Task: estimate the DFT-r2SCAN result for an unsupported (010) film with a thickness of 1.84 nm, made of NiSi (space group Pnma) (thickness: 11 atomic layers, top-side adsorbate: ordered N at 3.5 atoms/nm², temperature: 300 K, transport direction: [100], partitioning: atomic-sphere projection).
Answer: share of the ballistic conductance (on the adsorbed N) 0.7 %, share of the ballistic conductance (layer 1 from the top, Ni/Si) 7.3 %, share of the ballistic conductance (layer 2 from the top, Ni/Si) 7.7 %, share of the ballistic conductance (layer 3 from the top, Ni/Si) 8.1 %, share of the ballistic conductance (layer 4 from the top, Ni/Si) 8.4 % and share of the ballistic conductance (layer 5 from the top, Ni/Si) 9.0 %

Q: What does DFT-r2SCAN give for a freestanding NW (wire axis ∥ [111], D = 1.24 nm) of Nb (space group Im3̄m) (19-atom repeat unit, axial transport at 300 K, atomic-sphere projection) (remark: magnetic here, unlike the bulk, perhaps spuriously; functionals differ widely on its moments)?
A: The share of the ballistic conductance (on the undercoordinated atoms) is 75.0 %.

Task: estimate the DFT-r2SCAN result for an unsupported (111) film with a thickness of 3.91 nm, made of Al (space group Fm3̄m) (17-layer slab at 300 K, current in the [101̄] direction, from site projections within atomic spheres).
Answer: share of the ballistic conductance (layer 1 from the top) 7.0 %, share of the ballistic conductance (layer 2 from the top) 6.2 %, share of the ballistic conductance (layer 3 from the top) 5.9 %, share of the ballistic conductance (layer 4 from the top) 5.8 %, share of the ballistic conductance (layer 5 from the top) 5.7 % and share of the ballistic conductance (layer 6 from the top) 5.5 %

Q: What does DFT-r2SCAN give for a free-standing 1.16 nm thick (100) film of Ir (space group Fm-3m) (6 atomic layers, with 6.7 N atoms/nm² adsorbed in an ordered layer on the top face, 300 K, current along [011], by projection on atomic spheres) (remark: the adsorbed layer is unstable against desorbing as molecules)?
A: The share of the ballistic conductance (layer 6 from the top) is 19.3 %.

Q: What does DFT-r2SCAN give for an unsupported (111) film with a thickness of 3.07 nm, made of CoSi₂ (space group Fm3̄m) (30 atomic layers, Si termination top and bottom, bulk-truncated d12(Si–Co) = 0.77 Å, ordered F adatoms (8.2 nm⁻²) on the top face only, 300 K, I ∥ [101̄], site-projected within atomic spheres)?
A: The share of the ballistic conductance (layer 12 from the top, Si) is 1.0 %, the share of the ballistic conductance (layer 13 from the top, Si) is 1.1 %, the share of the ballistic conductance (layer 14 from the top, Co) is 8.4 %, the share of the ballistic conductance (layer 15 from the top, Si) is 1.0 %, the share of the ballistic conductance (layer 16 from the top, Si) is 1.1 % and the share of the ballistic conductance (layer 17 from the top, Co) is 7.5 %.

Q: What does DFT-PBEsol give for a free-standing 1.81 nm thick (111) film of Pt (space group Fm-3m) (8 atomic layers, 300 K, current along [10-1], by projection on atomic spheres)?
A: The share of the ballistic conductance (layer 1 from the top) is 11.7 %, the share of the ballistic conductance (layer 2 from the top) is 13.4 %, the share of the ballistic conductance (layer 3 from the top) is 12.3 % and the share of the ballistic conductance (layer 4 from the top) is 12.6 %.

Task: estimate the DFT-r2SCAN result for an unsupported (110) film with a thickness of 3.04 nm, made of NiAl (space group Pm3̄m) (thickness: 15 atomic layers, top-side adsorbate: ordered O at 8.6 atoms/nm², temperature: 300 K, transport direction: [001], partitioning: atomic-sphere projection).
Answer: share of the ballistic conductance (layer 6 from the top, Al/Ni) 6.7 %, share of the ballistic conductance (layer 7 from the top, Al/Ni) 6.8 %, share of the ballistic conductance (layer 8 from the top, Al/Ni) 6.5 %, share of the ballistic conductance (layer 9 from the top, Al/Ni) 6.7 %, share of the ballistic conductance (layer 10 from the top, Al/Ni) 6.8 % and share of the ballistic conductance (layer 11 from the top, Al/Ni) 6.4 %

Task: estimate the DFT-r2SCAN result for a free-standing 1.76 nm thick (111) film of Rh (space group Fm-3m) (8 atomic layers, with 8 F atoms/nm² adsorbed in an ordered layer on the top face, 300 K, current along [10-1], by projection on atomic spheres).
Answer: share of the ballistic conductance (layer 6 from the top) 11.0 %, share of the ballistic conductance (layer 7 from the top) 13.2 % and share of the ballistic conductance (layer 8 from the top) 14.4 %

Task: estimate the DFT-r2SCAN result for an unsupported (110) film with a thickness of 1.05 nm, made of RuAl (space group Pm3̄m) (thickness: 5 atomic layers, top-side adsorbate: ordered Cl at 7.9 atoms/nm², temperature: 300 K, transport direction: [001], partitioning: atomic-sphere projection) (remark: magnetic here, unlike the bulk, perhaps spuriously; functionals differ widely on its moments; the adsorbed atoms are so close that they probably repel and overlap).
Answer: share of the ballistic conductance (on the adsorbed Cl) 1.0 %, share of the ballistic conductance (layer 1 from the top, Al/Ru) 16.9 %, share of the ballistic conductance (layer 2 from the top, Al/Ru) 17.8 %, share of the ballistic conductance (layer 3 from the top, Al/Ru) 20.2 %, share of the ballistic conductance (layer 4 from the top, Al/Ru) 20.9 % and share of the ballistic conductance (layer 5 from the top, Al/Ru) 23.1 %

Task: estimate the DFT-r2SCAN result for an unsupported (0001) film with a thickness of 0.66 nm, made of NbSi₂ (space group P6₂22) (3-layer slab at 300 K, current in the [112̄0] direction, from site projections within atomic spheres).
Answer: share of the ballistic conductance (layer 1 from the top, Nb/Si) 35.2 %, share of the ballistic conductance (layer 2 from the top, Nb/Si) 19.0 % and share of the ballistic conductance (layer 3 from the top, Nb/Si) 45.8 %

Q: What does DFT-r2SCAN give for an unsupported (100) film with a thickness of 0.66 nm, made of CoSi (space group P2₁3) (thickness: 12 atomic layers, both terminations: Co/Si, cut 0.87 Å above the next Co/Si layer, top-face adsorbate: F (ordered, 5.2 atoms/nm²), T: 300 K, current: in-plane <100> axis of higher conductance, projection: atomic spheres) (remark: magnetic here, unlike the bulk, perhaps spuriously; functionals differ widely on its moments)?
A: The share of the ballistic conductance (on the adsorbed F) is 0.3 %, the share of the ballistic conductance (layer 1 from the top, Co) is 20.8 %, the share of the ballistic conductance (layer 2 from the top, Si) is 0.7 %, the share of the ballistic conductance (layer 3 from the top, Si) is 2.1 %, the share of the ballistic conductance (layer 4 from the top, Co) is 13.5 % and the share of the ballistic conductance (layer 5 from the top, Co) is 11.2 %.

Task: estimate the DFT-r2SCAN result for a free-standing 0.78 nm thick (001) film of MoSi2 (space group I4/mmm) (6 atomic layers, both faces Si-terminated and cut 1.29 Å above the next Mo layer, with 9.7 Cl atoms/nm² adsorbed in an ordered layer on the top face, 300 K, current along [010], by projection on atomic spheres) (remark: the adsorbed atoms are so close that they probably repel and overlap).
Answer: share of the ballistic conductance (on the adsorbed Cl) 3.1 %, share of the ballistic conductance (layer 1 from the top, Si) 2.8 %, share of the ballistic conductance (layer 2 from the top, Mo) 42.6 %, share of the ballistic conductance (layer 3 from the top, Si) 1.7 %, share of the ballistic conductance (layer 4 from the top, Si) 1.7 % and share of the ballistic conductance (layer 5 from the top, Mo) 38.3 %